Q: What does DFT-PBEsol give for Se substituting for Mo in MoP2 (space group Cmc21) (1 in 12)?
A: The substitution energy is 4.40 eV.

Q: What does DFT-PBEsol give for Ag substituting for Rh in Al3 Cu2 Hf3 Rh1 (space group P31m, No. 157) (1 out of 6)?
A: The substitution energy is 1.83 eV.

Q: What does DFT (r2SCAN) give for Sc substituting for Y (14-fold site) in Ir1 Mg3 Y4 (space group P4/mmm, No. 123) (1 out of 16)?
A: The substitution energy is 0.13 eV.

Q: What does OFR2 give for Al substituting for Zn in ordered Cd₀.₅Zn₀.₅Te (space group R3m, No. 160) (1 out of 7) (remark: doubtful: it includes the strain energy of another functional's geometry)?
A: The substitution energy is 0.91 eV.

Q: What does rVV10 give for P substituting for Se (site 1 of 3) in ordered NbMoS₂.₅Se₁.₅ (space group P1, No. 1) (1 out of 6)?
A: The substitution energy is 1.22 eV.

Task: estimate the DFT (LDA) result for N substituting for As (site 3 of 4) in ordered Ga₀.₇₅Al₀.₂₅As₀.₈₇₅Sb₀.₁₂₅ (space group Pmm2, No. 25) (1 out of 14) (remark: doubtful: it includes the strain energy of another functional's geometry).
Answer: substitution energy 0.04 eV

Q: What does DFT-PBEsol give for vanadium substituting for Ta in Mo1 N1 Ta1 (space group P4/nmm, No. 129) (1 out of 8)?
A: The substitution energy is 0.46 eV.

Q: What does r2SCAN+SOC give for Se substituting for N in Ti₂InN MAX phase (1 out of 8)?
A: The substitution energy is 3.95 eV.

Task: estimate the DFT-PBEsol result for Hg substituting for In (6-fold site) in In4 Mg1 S8 Sn1 (space group R3m, No. 160) (1 out of 8).
Answer: substitution energy 1.01 eV

Task: estimate the hybrid DFT (HSE06) result for Se substituting for S (next to 2 Nb and 1 Ta) in a sheet of Hf1 Nb2 S8 Ta1 (1 out of 24) (remark: doubtful: it includes the strain energy of another functional's geometry).
Answer: substitution energy 0.29 eV

Task: estimate the DFT-PBEsol result for Te substituting for S in Cu1 K1 S1 (space group Pnma, No. 62) (1 out of 8).
Answer: substitution energy 0.99 eV

Q: What does r2SCAN-L give for Hg substituting for Ga in ordered YZn₂Ga₀.₅Al₁.₅ (space group P-4m2, No. 115) (1 out of 4) (remark: doubtful: it includes the strain energy of another functional's geometry)?
A: The substitution energy is 0.68 eV.

Task: estimate the hybrid DFT (HSE06) result for Bi substituting for Ge in Ge1 O8 Ti1 Zr2 (space group P2, No. 3) (1 out of 4).
Answer: substitution energy 3.12 eV

Q: What does DFT (r2SCAN) give for Se substituting for C (site 2 of 2) in B3 C4 Lu4 (space group P2/m, No. 10) (1 out of 16)?
A: The substitution energy is 1.15 eV.

Task: estimate the DFT-PBEsol result for W substituting for Hf (site 1 of 2) in Ca1 Hf3 Pd12 (space group P4/mmm, No. 123) (1 out of 6).
Answer: substitution energy 3.72 eV

Task: estimate the vdW-DF-cx result for Na substituting for Li (site 2 of 2) in Li2LaYTe4 (space group P2/m) (1 in 8) (remark: doubtful: it includes the strain energy of another functional's geometry).
Answer: substitution energy 0.07 eV